{"compound": "BaSr3Au4Si4", "space_group": "#12", "method": "SevenNet-l3i5 (machine-learned potential)", "bulk modulus [GPa]": 60}
{"compound": "ZrTi2Pt3Si3", "space_group": "#156", "system": "biaxially strained by +2% in the (0001) plane", "method": "PET-OMat-S+D3(BJ) (machine-learned potential)", "energy relative to the unstrained cell [meV/atom]": 12.86, "mean in-plane stress, positive in tension [GPa]": 5.811}
{"compound": "Li2ThBi2", "space_group": "#164", "system": "under 2 GPa pressure", "method": "r2SCAN", "mean electron effective mass [m_e]": 0.41}
{"compound": "CsAsCl6", "space_group": "#166", "method": "PBEsol", "computed smallest direct gap [eV]": 0.967}
{"compound": "BaFeSbO6", "space_group": "P312", "system": "spins ferromagnetic", "method": "SCAN", "largest spin moment on one atom [μB]": 2.434}
{"compound": "aluminium phosphide", "space_group": "#194", "method": "PBEsol", "density of states within about 0.2 eV of the Fermi level [states/eV per atom]": 0.166, "mean Fermi velocity [10⁵ m/s]": 4.405}
{"compound": "anti-NiAs-type niobium mononitride", "system": "applied [0001]–[1-100] shear of +3.38%", "method": "PET-OMAD-S (machine-learned potential)", "energy relative to the unstrained cell [meV/atom]": 6.767, "shear stress [GPa]": 6.158}
{"compound": "Be6CdHgSe8", "space_group": "#216", "system": "in the Be6CdHgS8 lattice", "method": "r2SCAN", "onset of strong absorption (10 per μm) [eV]": 3.545, "reflectance at 589 nm [%]": 21.86, "refractive index at 589 nm": 2.756, "extinction coefficient at 589 nm": 0.000, "refractive index at 193 nm": 3.361, "extinction coefficient at 193 nm": 2.044}
{"compound": "C5H8Se3", "space_group": "C2/c", "method": "HSE06+D3", "mean electron effective mass [m_e]": 2.24}
{"compound": "Sn2H2Cl4", "space_group": "#14", "method": "r2SCAN", "remark": "doubtful", "hole mass (harmonic mean over directions) [m_e]": 2.432}
{"compound": "MnCo2Pb", "space_group": "#225", "method": "LDA", "net magnetic moment [μB/atom]": 1.3}
{"compound": "PdNi5B2", "space_group": "Immm", "method": "r2SCAN", "volume [Å³/atom]": 10}
{"compound": "Fr2TeCl6", "space_group": "#225", "method": "MGGAC", "mean electron effective mass [m_e]": 0.86}
{"compound": "aluminium arsenate", "space_group": "#5", "method": "HSE06", "computed band gap [eV]": 3.5}
{"compound": "Sc2Rh4ZnSn", "space_group": "#166", "method": "PBEsol", "formation energy [eV/atom]": -0.9}
{"compound": "Ba3HfMn2O9", "space_group": "#164", "method": "TASK", "largest spin moment on one atom [μB]": 3.084}